Simulation summary

r2SCAN+rVV10 run on CuCd2GaSe4 [I-42m] finished: net magnetization = 0.0 μ_B/atom
r2SCAN+rVV10 run on La2MoO6 [No. 121] finished: net magnetization = 0.0 μ_B/atom
r2SCAN+rVV10 run on Cd4TeS3 [No. 160] finished: net magnetization = 0.0 μ_B/atom
hybrid DFT (HSE06) run on Tb3GaO6 [Cmc21] (remark: 4f moments left out) finished: net magnetization = 0.0 μ_B/atom